First-principles data

[vdW-DF2] WCl6 adsorbed on the clean W(110) surface, coverage 0.88 per nm², reacted: split into WCl4 (on W) and 2 × Cl (on W), 2 W-Cl bonds opened: shortest bond from adsorbate W to surface W = 2.66 Å